{"formula": "NiPt2Zn8", "sg": "Immm", "xc": "r²SCAN", "closest Ni–Zn contact distance [Å]": 2.50, "closest Pt–Zn contact distance [Å]": 2.59, "nearest-neighbour spacing d(Zn–Zn) [Å]": 2.59}
{"formula": "Sc3RhGa3", "sg": "C2/m", "xc": "r²SCAN", "closest Rh–Ga contact distance [Å]": 2.41, "nearest-neighbour spacing d(Ga–Ga) [Å]": 2.52, "closest Sc–Ga contact distance [Å]": 2.83}
{"formula": "CuPt6CaB2", "sg": "P6/mmm, #191", "xc": "r²SCAN", "closest Pt–B contact distance [Å]": 2.15, "closest Ca–Cu contact distance [Å]": 2.79}
{"formula": "AlIn2Y2", "sg": "C2/m, #12", "xc": "r²SCAN", "closest In–Al contact distance [Å]": 2.74, "closest Y–In contact distance [Å]": 3.15}
{"formula": "PaLi2K2Se4", "sg": "C2/m, #12", "xc": "r2SCAN+rVV10", "closest Li–Se contact distance [Å]": 2.54, "closest Pa–Se contact distance [Å]": 2.86, "closest K–Se contact distance [Å]": 3.36}
{"formula": "GaVMn2", "sg": "Fm-3m, #225", "xc": "r²SCAN", "closest Mn–Ga contact distance [Å]": 2.62, "closest Mn–V contact distance [Å]": 2.62}
{"formula": "Co3InSn5", "sg": "C2/m", "xc": "r²SCAN", "closest Co–Sn contact distance [Å]": 2.48, "closest Co–In contact distance [Å]": 2.51}
{"formula": "C14H24N6O12S2Zn", "sg": "P-1, #2", "xc": "r2SCAN+rVV10", "closest H–O contact distance [Å]": 0.98, "closest N–H contact distance [Å]": 1.01, "closest H–C contact distance [Å]": 1.09, "closest C–O contact distance [Å]": 1.23, "closest N–C contact distance [Å]": 1.35, "closest O–S contact distance [Å]": 1.53}
{"formula": "Sn2FeMg", "sg": "Cmcm, #63", "xc": "r²SCAN", "closest Fe–Sn contact distance [Å]": 2.68, "closest Mg–Fe contact distance [Å]": 2.92}
{"formula": "Co5Sc2B4", "sg": "Fmmm, #69", "xc": "r²SCAN", "closest Co–B contact distance [Å]": 1.94, "closest Sc–B contact distance [Å]": 2.71}
{"formula": "La3SbS2", "sg": "Immm", "xc": "r2SCAN+rVV10", "closest La–S contact distance [Å]": 2.95, "closest La–Sb contact distance [Å]": 3.07}
{"formula": "Sc9In3O2", "sg": "P-3m1", "xc": "r²SCAN", "closest Sc–O contact distance [Å]": 2.21, "closest Sc–In contact distance [Å]": 3.16}
{"formula": "PdNa3H4", "sg": "Pmn21, #31", "xc": "r²SCAN", "closest Pd–H contact distance [Å]": 1.66, "closest Na–H contact distance [Å]": 2.30}
{"formula": "RhScBa2O6", "sg": "Fm-3m, #225", "xc": "r²SCAN", "closest Rh–O contact distance [Å]": 1.97, "closest Sc–O contact distance [Å]": 2.10, "closest Ba–O contact distance [Å]": 2.87}
{"formula": "Ta2AuAl3", "sg": "P63/mmc", "xc": "r²SCAN", "nearest-neighbour spacing d(Al–Al) [Å]": 2.50, "closest Au–Al contact distance [Å]": 2.56, "nearest-neighbour spacing d(Ta–Ta) [Å]": 2.89}
{"formula": "AuPdZrHf", "sg": "P4mm, #99", "xc": "r²SCAN", "closest Hf–Pd contact distance [Å]": 2.78, "closest Zr–Au contact distance [Å]": 2.86}